First-principles data

Calculations on the reaction O-H* + CoCp(CO)2 → O-Co(CO)2* + CpH (CoCp(CO)2 = dicarbonyl(cyclopentadienyl)cobalt) on TiN(111), with a full layer of O in the places of the next N, and H on one O in three (0.93 nm² cell) with r2SCAN+rVV10 (remark: not checked against measurements) yield an overall reaction energy, separated reactants to separated products of 0.67 eV.
With r2SCAN+rVV10, we obtain for MoF6 adsorbed on pristine amorphous HfO2 (1.19 nm² periodic slab model) (remark: a lower, reacted state exists; includes a rearrangement of the surface; one patch of a glass that a learned potential made) a Δμ per cell on adsorption (positive for positive end outward) of -0.47 e Å, a ΔZPE for adsorption of 0.05 eV and a harmonic-limit adsorption entropy at 250 °C, 1 bar of -186 J/(mol K).